Computed values

HSE06 ΔSCF on r2SCAN+rVV10 geometries gives a C atom (in C2H3O2; bonded to 2 O and C, and to C of the surface) of reacted acetic acid (split into C2H3O2 (on C and Si) and H (on C)) on bare (11-20) face of 4H-SiC (coverage 0.93 per nm²) (remark: other products may be lower) an E_B(C 1s) (adsorbate-free surface E_vac = 0, calibrated to one experimental line) of 293.53 eV and a C 1s binding energy shift relative to the substrate peak of 5.63 eV.